## a free-standing (111) film of 3 cation layers cut from polar orthorhombic (Pca21) HfO2, polar axis c, with 1 × (OH⁻ added on the positive face and H⁺ added on the negative face) per 45 Å² cell
r²SCAN+rVV10 results
remark: not checked against measurements; sensitive to the arrangement of H
electron potential energy in vacuum outside the positive polar surface minus that outside the negative one: 0.39 eV
ionization energy shift with respect to the bare film (referenced to the bulk band edge, average of both faces): -0.58 eV

## a free-standing (111) film of 3 cation layers cut from polar orthorhombic (Pca21) Hf0.5Zr0.5O2, polar axis c, Hf and Zr in alternate planes, with 1 × (OH⁻ added on the positive face and H⁺ added on the negative face) per 45 Å² cell
PBEsol on r²SCAN+rVV10 geometries results
remark: not checked against measurements; sensitive to the arrangement of H
electron potential energy in vacuum outside the positive polar surface minus that outside the negative one: 0.41 eV

## slab model of the orthorhombic Pca21 ZrO₂ (111) surface (free-standing, 2 cation layers), polar axis [001], H₂O-covered surfaces (4 H₂O/46 Å² each)
LDA on r²SCAN+rVV10 geometries results
remark: not checked against measurements; some molecules are loosely bound and turn easily; sensitive to the arrangement of H
electron potential energy in vacuum outside the positive polar surface minus that outside the negative one: -0.22 eV